First-principles data

r²SCAN predicts that the Ag$_\text{Mg}$ defect in MgNi$_4$Sb in F$\bar{4}$3m (1 in 4) has a mean density of states in a window of roughly ±0.4 eV centred on E$_F$ of 0.963 states/eV per atom.
rev-vdW-DF2 gives a (100) film of CaAuGa (about 8 Å thick (on the ordered crystal's own axes), with Y for the outermost Ca) a vacuum work function of 3.42 eV.
HSE12 predicts that the (11$\bar{2}$0) face of ordered Sn$_{0.2}$Ge$_{0.8}$Se$_{0.4}$Te$_{0.6}$ in R3m (4.1 Å film) (remark: doubtful: it includes the strain energy of another functional's geometry) has a surface energy per unit area of 0.15 J m-2.
HSE06 gives Mn$_2$Pd$_6$Ag in C2/m (remark: not the ground state) a theoretical electronic band gap of 0.00 eV.
vdW-DF-cx gives Sr2LaAl2Ge4 in C2/m (remark: doubtful: it includes the strain energy of another functional's geometry) an E$_{form}$ of -0.62 eV atom⁻¹.
r2SCAN+D3(BJ)-ATM gives the neutral Na$_\text{K}$ defect in ordered K$_{0.5}$Na$_{0.5}$TaO$_3$ in Amm2 (40-atom cell, from the pure elements) an energy of formation of 0.34 eV.
MACE-MPA-0 (machine-learned potential) predicts that the neutral Ba$_\text{Sr}$ defect (12-fold site) in BaSr$_2$Zn in P4mm (32-atom cell, from the pure elements) has an energy of formation of 0.04 eV.
PBEsol predicts that the Bi$_\text{In}$ defect in alpha′-Ag$_3$In (1 in 8) (remark: doubtful) has a mean density of states in a window of roughly ±0.4 eV centred on E$_F$ of 0.324 states/eV per atom.